Calculated properties

With MACE-MPA-0 (machine-learned potential), we obtain for Sn2Si3Ge5 (space group I-4m2, no. 119) (+1.2% (001) biaxial strain) an E_strain of 1.659 meV per atom and an average in-plane stress (tensile positive) of 0.892 GPa.
With MACE-MPA-0 (machine-learned potential), we obtain for PtPd2NiSi4 (space group Pm, no. 6) (+1% axial strain in the [100] direction) an E_strain of 0.756 meV per atom and a σ_uniaxial (tensile > 0) of 1.703 GPa.
With PET-OMat-S+D3(BJ) (machine-learned potential), we obtain for YSc2N3 (space group P-3m1, no. 164) (-1% axial strain in the [0001] direction) an E_strain of 1.398 meV per atom and a σ_uniaxial (tensile > 0) of -3.579 GPa.
With MEAM (force field), we obtain for 4H-SiC (-3% (0001) biaxial strain) an E_strain of 35.76 meV per atom and an average in-plane stress (tensile positive) of -18.32 GPa.
Calculations on 1T-PdTe2 (+2.4% (0001) biaxial strain) with CHGNet 0.3.0 (machine-learned potential) yield an E_strain of 2.497 meV per atom and an average in-plane stress (tensile positive) of 0.825 GPa.
Calculations on Sb2B3N5 (space group R3m, no. 160) (+2% axial strain in the [0001] direction) with SevenNet-l3i5 (machine-learned potential) yield an E_strain of 5.672 meV per atom and a σ_uniaxial (tensile > 0) of 9.100 GPa.
With GGA-PBEsol, we obtain for Ba2ZrTiO6 (space group P4/mmm, no. 123) (biaxially strained by +1% in the (100) plane, cell otherwise fixed) an E_strain of 3.107 meV per atom and an average in-plane stress (tensile positive) of 3.869 GPa.
With Stillinger-Weber (force field), we obtain for Cd2STe (space group R3m) (+3% uniaxial strain along [1-100]) an E_strain of 5.304 meV per atom and a σ_uniaxial (tensile > 0) of 1.984 GPa.
Calculations on GaAl2As3 (space group P3m1, no. 156) (+1.5% (0001) biaxial strain) with GFN1-xTB (tight binding) yield an E_strain of 3.788 meV per atom and an average in-plane stress (tensile positive) of 1.749 GPa.
With PET-OMat-S (machine-learned potential), we obtain for Ni3Cu2Al5 (space group P4/mmm, no. 123) (-3% axial strain in the [110] direction) an E_strain of 5.274 meV per atom and a σ_uniaxial (tensile > 0) of -4.364 GPa.
With PET-OMAD-S (machine-learned potential), we obtain for delafossite CuInO2 (space group R-3m, no. 166) (+2.25% (0001) biaxial strain) an E_strain of 7.954 meV per atom and an average in-plane stress (tensile positive) of 4.000 GPa.
Calculations on SnGeO4 (space group Pmn2_1, no. 31) (biaxially strained by +2% in the (010) plane, cell otherwise fixed) with GGA-PBE (remark: doubtful) yield an E_strain of 11.52 meV per atom.
With PET-OMat-S (machine-learned potential), we obtain for CrVO3 (space group R3c, no. 161) (-0.5% (0001) biaxial strain) an E_strain of 0.536 meV per atom and an average in-plane stress (tensile positive) of -1.624 GPa.
Calculations on Ba2H3NO6 (space group P-62m, no. 189) (biaxially strained by +3.6% in the (0001) plane, cell otherwise fixed) with WC yield an E_strain of 12.19 meV per atom and an average in-plane stress (tensile positive) of 3.929 GPa.
Calculations on hcp Cu (+1.6% (0001) biaxial strain) with SevenNet-0 (machine-learned potential) yield an E_strain of 3.727 meV per atom and an average in-plane stress (tensile positive) of 3.103 GPa.
Calculations on CePbGa2O6 (space group R32) (-2.25% uniaxial strain along [0001]) with GGA-PBE yield an E_strain of 4.098 meV per atom and a σ_uniaxial (tensile > 0) of -4.657 GPa.